Task: estimate the SG4 result for Sr2PdIn2Sn4(101) [I4/mmm] (slab thickness = 22.7 Å).
Answer: DOS within ~0.2 eV of EF 0.448 states/eV per atom

Q: What does PBEsol+DMFT give for D019 WCo3 [P6_3/mmc]?
A: The largest lasting magnetic moment of any d shell in the paramagnetic regime is 0.207 μ_B and the maximum short-time (τ = 0) d-shell moment is 1.453 μ_B.

Task: estimate the optB86b-vdW result for Ti2Ni3 [C2/m].
Answer: DOS within ~0.4 eV of EF 0.913 states/eV per atom

Q: What does PBEsol+DMFT give for TaVFe4 [F-43m]?
A: The largest lasting magnetic moment of any d shell in the paramagnetic regime is 0.563 μ_B and the maximum short-time (τ = 0) d-shell moment is 1.959 μ_B.

Q: What does MACE-MPA-0 (machine-learned potential) give for CrRh2 [Cmcm]?
A: The compression modulus is 230 GPa.

Task: estimate the r²SCAN result for Sn6Te2Se3 [C2].
Answer: ρ 6.191 g cm⁻³, average nearest-neighbor distance 2.891 Å, a 6.998 Å, unit-cell parameter b 13.70 Å, lattice parameter c 7.333 Å and β angle of the conventional unit cell 113.3 deg

Task: estimate the HSE result for LiAuH2 [R-3m].
Answer: formation enthalpy -0.3 eV/atom

Q: What does GGA-PBEsol give for Hf substituting for V in VSe [Cmcm] (1 in 16) (remark: doubtful: the moment doesn't fit the electron count, so bands are partly filled on this k-mesh)?
A: The total spin moment per cell is 1.163 μ_B and the highest spin magnetic moment among all atomic sites is 2.085 μ_B.

Task: estimate the MS1 result for the As_Bi defect in Bi2Sb2Te3 [R-3m] (sublattice concentration 1/8) (remark: doubtful: it includes the strain energy of another functional's geometry).
Answer: substitutional energy 0.1 eV

Task: estimate the HSE result for the Vac_Ni⁰ defect (5-fold site) in Sr2RhNi3Sb4 [P-4m2] (30-atom simulation cell).
Answer: DOS within ~0.4 eV of EF 0.425 states/eV per atom

Task: estimate the r²SCAN result for the Ti_Ta defect in TaO2F [Imma] (sublattice concentration 1/8).
Answer: total spin moment per cell 1 μ_B and highest spin magnetic moment among all atomic sites 0.199 μ_B

Q: What does HSE give for BaPd4B(001) [Pnma] (slab thickness = 11.9 Å) (remark: doubtful: it includes the strain energy of another functional's geometry)?
A: The surface formation energy is 0.9 J/m².

Q: What does optB88-vdW give for CaBe2Ge2-type SrPd2Sb2(100) (slab thickness = 6.9 Å) (remark: doubtful: it includes the strain energy of another functional's geometry)?
A: The surface formation energy is 0.8 J/m².

Task: estimate the MACE-MPA-0 (machine-learned potential) result for BaZn2Sb2(11-20) [P-3m1] (slab thickness = 4.5 Å).
Answer: surface formation energy 0.4 J/m²

Task: estimate the r²SCAN result for CrMoRu6 [P-6m2].
Answer: aggregate shear-wave velocity VS 3.813 km s⁻¹ and ΘD (elastic) 530.6 K

Task: estimate the SevenNet-l3i5 (machine-learned potential) result for the Si_In defect (14-fold site) in Ca4MgIn3 [R-3m] (sublattice concentration 1/12).
Answer: substitutional energy 0.4 eV